Computed values

Calculations on Zn3Si4O10(OH)2 in P-1 with r²SCAN+rVV10 yield an electron mass within layers of 0.43 m_e, an electron density of states mass of 0.45 m_e, an effective density of conduction states at 300 K of 7.6e+18 per cm³, a distance to the next conduction band of 1.87 eV, a hole mass of 5.0 m_e and a hole mass within layers of 3.4 m_e.
With r²SCAN+rVV10, we obtain for monoclinic Pb1 Se3 Si1 in No. 12 an electron mass within layers of 0.35 m_e, an electron density of states mass of 0.41 m_e, an effective density of conduction states at 300 K of 6.6e+18 per cm³, a distance to the next conduction band of 0.81 eV, a hole mass of 1.1 m_e and a hole mass within layers of 0.81 m_e.
With r²SCAN+rVV10, we obtain for triclinic H5 N1 O10 P3 Sm1 in No. 2 an electron mass within layers of 0.56 m_e, an electron density of states mass of 0.53 m_e, an effective density of conduction states at 300 K of 9.8e+18 per cm³, a distance to the next conduction band of 0.68 eV, a hole mass of 6.3 m_e and a hole mass within layers of 6.8 m_e.
With r²SCAN+rVV10, we obtain for monoclinic Nb1 S4 Ta1 in No. 6 an electron mass within layers of 1.6 m_e, an electron density of states mass of 6.3 m_e, an effective density of conduction states at 300 K of 4e+20 per cm³, a distance to the next conduction band of its spin of 0.06 eV, a hole mass of 2.3 m_e and a hole mass within layers of 1.8 m_e.
With r²SCAN+U+rVV10, we obtain for monoclinic C1 Cl2 Co2 O3 in No. 11 an electron mass within layers of 26 m_e, an electron density of states mass of 17 m_e, an effective density of conduction states at 300 K of 1.7e+21 per cm³, a distance to the next conduction band of its spin of 0.00 eV, a hole mass of 10 m_e and a hole mass within layers of 7.0 m_e.
Calculations on C20H20MnN2O8 in P-1 with r²SCAN+rVV10 yield an electron mass within layers of 3.4 m_e, an electron density of states mass of 3.6 m_e, an effective density of conduction states at 300 K of 1.7e+20 per cm³, a distance to the next conduction band of its spin of 1.20 eV, a distance to the conduction bottom of the other spin of 0.05 eV and a hole mass of 41 m_e.
Calculations on monoclinic Pd(SO4)2·2H2O in No. 14 with r²SCAN+rVV10 yield an electron mass within layers of 13 m_e, an electron density of states mass of 16 m_e, an effective density of conduction states at 300 K of 1.5e+21 per cm³, a distance to the next conduction band of 0.00 eV, a hole mass of 18 m_e and a hole mass within layers of 19 m_e.
Calculations on monoclinic Br2 F1 In1 in No. 12 with r²SCAN+rVV10 yield an electron mass within layers of 0.49 m_e, an electron density of states mass of 0.49 m_e, an effective density of conduction states at 300 K of 8.5e+18 per cm³, a distance to the next conduction band of 0.95 eV, a hole mass of 2.6 m_e and a hole mass within layers of 3.2 m_e.